Simulation summary

Formula  Space group  Case  Theory  Surface energy γ [J m-2]
Be3 Cd5 Mg2 S10  I-4  (111) surface  DFT-r2SCAN  0.71
F8 S1  C2/m  (11-1) surface  r2SCAN+rVV10  0.06
K2Sn2S5  C2/c  (11-1) surface  DFT-r2SCAN  0.19
Cu1 Hf1 In1 S4  Imma  (011) surface  r2SCAN+rVV10  0.68
Fe3 Nb1 Rh1 Zr1  R3m  (01-12) surface  DFT-r2SCAN  2.48
Cu1 La3 O6  P2/m  (012) surface  r2SCAN+U  0.99
Mo1 Nb2 O3  P4/mmm  (100) surface  DFT-PBEsol  1.69
Hg3 N4 Ti6  P6<sub>3</sub>/mmc  (0001) surface  DFT-PBEsol  0.73
Cd1 Mg1 S2  Pna2<sub>1</sub>  (320) surface  r2SCAN+rVV10  0.65
Eu1 La1 N3  Cmcm  (010) surface  DFT-r2SCAN  0.79
Zr5Ir3Au7  Imm2  (112) surface  DFT-r2SCAN  1.43
Cu6 In6 Sr1  Immm  (110) surface  DFT-r2SCAN  0.83
Mg3Ni3Al2  R-3m  (10-14) surface, no spin  DFT-r2SCAN  1.58
Al1 As4 Ga6 Te4  F-43m  (331) surface  r2SCAN+rVV10  0.59
Al1 La3  I4/mmm  (101) surface  DFT-PBEsol  1.05
Hg1 O32 Sn8 Sr15  Pm  (100) surface  DFT-r2SCAN  1.03